Calculated properties

crystal, case, functional, remark, result
C impurity at the hcp Ru (101̄3)[12̄10] symmetric tilt GB, "solute in interstitial positions, 2.25 per nm² of boundary area", LAK + Landauer transport, the same calculation in r2SCAN missed its lab check on pure metals' clean boundaries; may not be converged, excess specific resistance relative to the clean boundary 0.027 fΩ m²; specific resistance 0.346 fΩ m²; R̄ 37.9 %; Landauer conductance per unit cross-sectional area 1.096 ×10¹⁵ S/m²
"Si(111) with a full layer of H, one on each top Si atom", "etch step (*Si)SiH(OH)2 + H2O(g) → *SiH + SiH(OH)3(g) (H2O breaking the last Si-Si back bond), 1.15 nm² surface cell", r2SCAN+rVV10, -, "Si-O separation at the saddle point (bond formed in the reaction) 1.82 Å; Si-H separation at the saddle point (bond formed in the reaction) 2.29 Å; oxygen-hydrogen distance in the transition-state geometry, for the bond that breaks 1.00 Å; Si···Si separation in the transition state, a bond that is broken 3.00 Å; lower bound on the imaginary frequency of the transition state 193 1/cm"
Ti at the coincidence interface of Mo(110) with N-terminated wurtzite AlN(000-1), "one solute atom per 0.84 nm², matched at 6:5 surface cells, rotated by 19.5°, AlN strained by 1.4% and -0.6%", r2SCAN, "this method missed its lab check; an idealized interface, with no sites tried inside the AlN; includes a transfer of charge that parted faces wouldn't have", "Δ(2γ_int) per solute atom in the Rice-Wang model, solute on the AlN fracture surface (negative = embrittling) -4.23 eV; areal change in work of separation caused by the solute (negative if embrittling), solute on the AlN fracture surface -0.80 J m-2"
electron-impact ion-pair formation of Hf⁺ and Br⁻ from gas-phase HfBr, -, B2GP-PLYP-D3(BJ)//ωB97X-D3(BJ), "not checked against measurements; includes a large, rough spin-orbit shift; spin-contaminated; an atom's spin-orbit lowering may be too small", minimum energy thermochemically required for the reaction at 0 K 7.66 eV
amorphous Al₂O₃ surface with an OH density of 7.2 nm⁻², "reaction Ru(tmm)(CO)3 → Ru(tmm)(CO)2* + CO (Ru(tmm)(CO)3 = tricarbonyl(trimethylenemethane)ruthenium) at a full inhibitor layer of aniline (bound by aniline + OH* → C6H6N* + H2O; 4.5 per nm²), less one molecule per cell,, 1.11 nm² periodic slab, gas held at 10 Pa", transition-state theory on HSE06-D3(BJ)//r2SCAN+rVV10, "not checked against measurements; from a constrained structure, not a true saddle; one patch of a glass that a learned potential made; the slab has a lower form; with estimated vibrations", "log k (base 10, k in s⁻¹) for the surface reaction from the adsorbed state at 250 °C -23.9"
InGaZnO₄ in a low-density amorphous state at 5.53 g/cm³, "O vacancy (charge +1; the missing O was bonded to 1 In, 1 Ga and 1 Zn; nearest metals Ga at 1.7 Å, Zn at 1.9 Å, In at 2.3 Å, Ga at 2.8 Å and Ga at 3.3 Å)", LAK on r2SCAN geometries, not checked against measurements; a learned potential made the glass; this form is never the stable one in HSE06, "standard deviation of the complete electron paramagnetic resonance line shape from hyperfine coupling to indium, gallium and hydrogen nuclei 67.2 mT; overall ESR hyperfine broadening from In, Ga and H nuclei (standard deviation σ, single dominant nucleus excluded) 14.2 mT; spin participation number divided by the number of atoms in the cell (N ≈ 170) 0.047"
gaseous POBr, name: bromooxophosphorus, binary-encounter-Bethe (BEB) theory on Hartree-Fock orbitals with an ωB97M-V threshold, not checked against measurements, total EI cross section (100 eV) 7.60 Å²; total EI cross section (200 eV) 5.97 Å²; total EI cross section (500 eV) 3.48 Å²; total EI cross section (1000 eV) 2.10 Å²
O interstitial in amorphous Ga-Zn-O (Ga:Zn = 1:2), "EF = E_CBM, μ_O = ½E(O₂), peroxide site, bond lengths at q = 0: O(1)–Ga 1.90 Å, O(1)–Zn 2.08 Å, O(2)–Zn 1.92 and 1.98 Å", HSE06 (relaxed in HSE06), "a learned potential made the glass; not checked against measurements, and a related check on crystals missed; one site in one model", defect formation energy E^f[X^q] for q = 0 0.40 eV; defect formation energy E^f[X^q] for q = -2 -1.74 eV